Computed values

Compound; Case; Theory; Remark; Standard Gibbs energy change at 25 °C [kJ/mol]
aqueous conversion of [Hf(HO2)2(O2)(OH)2]²⁻ (distorted pentagonal bipyramidal, singlet, ligand bound by 4 O and 1 OH, protonated at O and coordinated O) to [Hf(HO2)(O2)2(OH)]²⁻ (pentagonal bipyramidal, singlet, ligand bound by 5 O and 1 OH, protonated at coordinated O); "balanced by liquid water; ligand, in any protonation state: peroxide"; ωB97M-V/SMD//B3LYP-D4 with no outer waters; not checked against measurements; -0.3
aqueous conversion of [Fe(C4H4O5)(H2O)4]⁺ (octahedral, sextet, ligand bound by 1 alcohol O and 1 carboxyl O, protonated at carboxyl O) to [Fe(C4H4O5)(H2O)3]⁺ (octahedral, sextet, ligand bound by 1 alcohol O and 2 carboxyl O, protonated at carboxyl O); "balanced by liquid water; ligand, in any protonation state: L-malate"; ωB97M-V/SMD//B3LYP-D4 with no outer waters; not checked against measurements; 11.1
aqueous conversion of [CdF2(H2O)4] (distorted octahedral, singlet) to [CdF2(H2O)2] (tetrahedral, singlet); balanced by liquid water; LC-ωPBE-D3(BJ)/SMD//B3LYP-D4 with no outer waters; not checked against measurements; -8.3
aqueous conversion of [Ba(C5H7O2)(H2O)7]⁺ (distorted tricapped trigonal prismatic, singlet, ligand bound by 2 carbonyl O) to [Ba(C5H7O2)(H2O)5]⁺ (capped octahedral, singlet, ligand bound by 2 carbonyl O); "balanced by liquid water; ligand, in any protonation state: acetylacetonate"; ωB97M-V/SMD//B3LYP-D4 with no outer waters; not checked against measurements; -1.7
aqueous conversion of [Mo(OH)3(H2O)3]⁺ (distorted octahedral, triplet) to [MoO(OH)(H2O)4]⁺ (octahedral, singlet); balanced by liquid water; ωB97M-V/SMD//B3LYP-D4 with no outer waters; not checked against measurements; 3.2
aqueous conversion of [Hf(C2O4)(OH)4]²⁻ (distorted octahedral, singlet, ligand bound by 2 carboxyl O) to [Hf(C2O4)(OH)4(H2O)]²⁻ (pentagonal bipyramidal, singlet, ligand bound by 2 carboxyl O); "balanced by liquid water; ligand, in any protonation state: oxalate"; PBE0-D3(BJ)/SMD//B3LYP-D4 with no outer waters; not checked against measurements; 31.3
aqueous conversion of [Hf(H3SiO4)(OH)(H2O)5]²⁺ (distorted pentagonal bipyramidal, singlet, ligand bound by 1 O, protonated at O ×3) to [Hf(H3SiO4)(OH)(H2O)6]²⁺ (dodecahedral, singlet, ligand bound by 1 O, protonated at O ×3); "balanced by liquid water; ligand, in any protonation state: silicate"; ωB97M-V/SMD//B3LYP-D4 with no outer waters; not checked against measurements; 7.7
aqueous conversion of [Ga(C3H10N2)(H2O)4]³⁺ (octahedral, singlet, ligand bound by 2 amine N) to [Ga(C3H11N2)(OH)(H2O)4]³⁺ (octahedral, singlet, ligand bound by 1 amine N, protonated at amine N); "balanced by liquid water; ligand, in any protonation state: 1,3-diaminopropane"; LC-ωPBE-D3(BJ)/SMD//B3LYP-D4 with no outer waters; not checked against measurements; 12.5